Within TASK, Zr-on-Al substitutional defect near the amorphous ZrO2/amorphous Al2O3 heterointerface (0.8 Å deep in the a-Al2O3 layer measured from interface 1, bonded to 5 O) (remark: one site in one model; shallow levels aren't counted; includes a wider rearrangement of the stack) is found to have an equilibrium charge state for EF = E_VBM of a-ZrO2 of 1 e and a stable charge state with the Fermi level at the conduction band minimum of a-ZrO2 of -1 e.